First-principles data

NaAlSi, (100) film, about 8 Å thick, with thallium in place of the outermost aluminum
functional: DFT-PBEsol
mean density of states in a window of roughly ±0.2 eV centred on EF: 0.398 states/eV per atom

RhCo2 [P-3m1]
functional: DFT-PBE
mean density of states in a window of roughly ±0.2 eV centred on EF: 1.253 states/eV per atom
Fermi-surface average of vF: 3.158 10⁵ m/s
spin polarization near the Fermi level: -46.04 %
polycrystalline shear modulus in the Voigt-Reuss-Hill approximation: 108.7 GPa
VRH-averaged elastic modulus E: 279.2 GPa
second-order elastic constant C11: 398.2 GPa

CuSnO2 [P4mm]
functional: PBE+D3(BJ)
mean density of states in a window of roughly ±0.2 eV centred on EF: 0.434 states/eV per atom
Fermi-surface average of vF: 3.305 10⁵ m/s

rock-salt titanium monocarbide, (001)-oriented surface, 10.7 Å slab
functional: DFT-PBEsol
mean density of states in a window of roughly ±0.2 eV centred on EF: 0.162 states/eV per atom